TaAl (P63/mmc), (11-20) surface, 8.7 Å thick film by DFT-PBEsol (remark: doubtful) -> mean density of states in a window of roughly ±0.2 eV centred on EF 0.740 states/eV per atom